{"formula": "orthorhombic Al2Se3", "sg": "Imm2, orthorhombic", "xc": "r2SCAN+rVV10", "rms displacement at 298 K (Al, a) [Å]": 0.103, "rms displacement at 298 K (Al, b) [Å]": 0.103, "rms displacement at 298 K (Al, c) [Å]": 0.108, "rms displacement at 298 K (Se, a) [Å]": 0.113, "rms displacement at 298 K (Se, b) [Å]": 0.104, "rms displacement at 298 K (Se, c) [Å]": 0.104}